HSE run on Ga₅P₂Sb₃(100) in Imm2, 8.3 Å film finished: electron affinity χ = 3.79 eV
GGA-PBEsol run on Ti₃MoNi₂ in P4/mmm finished: density of states N(E) averaged over approximately EF ± 0.4 eV = 1.077 states/eV per atom
HSE run on RhGa₄(001) in P4̄2₁c, 13.0 Å film finished: calculated E_gap = 0.00 eV
GGA-PBEsol run on Ba₂Au₅Ge₃ in P4̄m2, point defect Arᵢ⁰, 30-atom cell finished: density of states N(E) averaged over approximately EF ± 0.4 eV = 0.351 states/eV per atom
HSE run on Ba₂LaHfO₆ in C2/m, point defect Zr(Hf), 1 in 4 finished: density of states N(E) averaged over approximately EF ± 0.4 eV = 0.760 states/eV per atom
HSE12 run on Cr₃Rh₄ in C2/m finished: density of states N(E) averaged over approximately EF ± 0.2 eV = 0.632 states/eV per atom
r²SCAN run on CaAl2O4 in P21/m, Ta substituting for Ca, 1 in 4 finished: substitutional energy = 7.09 eV
MACE-MPA-0 (machine-learned potential) run on V₂MnRu₃ in P4/mmm (remark: not the ground state) finished: E_f = -0.20 eV/atom